- thermal ALD of Rh on Rh(111) from Rh(MeCp)(chd), then HCHO, doses: 10 Pa for 2 s then 100 Pa for 10 s, with 5 s purges, chd: 1,3-cyclohexadiene: a mean-field microkinetic model on RPBE//rev-vdW-DF2 (worse than guessing on published processes) (remark: this model missed its lab check; the model has no sink for the precursor's carbon, so any that stays limits growth; no growth of Rh; that may be false, as this functional puts deposition too far uphill) net Rh deposition per ALD cycle at 100 °C 0.00 atoms/nm², net Rh deposition per ALD cycle at 200 °C 0.00 atoms/nm², net Rh deposition per ALD cycle at 300 °C 0.00 atoms/nm², net Rh deposition per ALD cycle at 400 °C 0.00 atoms/nm²